Simulation summary

crystal  space group  system  functional  remark  electron affinity [eV]
trigonal Hg3S2Se (11-20) surface  No. 156  8.4 Å thick  PBEsol  doubtful: the cells may differ in a second way, such as a distortion that only some of them made, so their differences needn't come from the stated change  4.79